Cu2O (Pn-3m), Na on Cu's site next to Zn on Cu's site, charge -1, atom: Na with 4 O at 2.16 to 2.48 Å, part of the defect
functional: HSE06 ΔSCF on r²SCAN geometries
remark: such values missed their lab check, which had only other elements
Na 1s core-level binding energy shift relative to substitutional Na on the Cu site in charge state 0: -0.87 eV